With HISS, we obtain for a Ga vacancy near the interface of Al2O3 on GaN(0001) (d = 1.6 Å from interface 2 into GaN, (000-1) N-face of GaN abutting Al2O3, NN: 4 N) (remark: one site in one model; the same calculation in HSE06 missed its lab check) a Fermi level position above the GaN VBM where the stable charge state changes between -1 and -2 of 2.44 eV.